First-principles data

GGA-PBEsol gives the band of the symmetric N-C stretch of CH3 bonded to N (mixed with the rock of CH3 bonded to N; 2 modes per cell) at the reacting site after the step O-H* + HfCp(NMe2)3 → O-Hf(C5H5)(NMe2)2* + HNMe2 on α-cristobalite SiO2(101) with 4.9 single silanols per nm² (1.6 nm² cell) (remark: the product may have lower forms) a mean length of the stretching bonds of 1.457 Å. r2SCAN+rVV10 gives the band of the Si-Cl stretch of Cl bonded to Si (mixed with the motion of the slab's own bonds; one mode per cell) at the reacting site before the step Cl* + H* → HCl(g) (with both atoms from the first of two neighbouring top atoms that aren't dimerised (SiH-Cl and GeH-H); each site atom also has an outer H) on H/Si(001)-(2×1) (fully covered apart from the reacting sites) (lateral cell size 2.4 nm²) a mean length of the stretching bonds of 2.072 Å and a Cartesian force constant between the bond's two atoms (along the bond) of 13.7 eV/Å².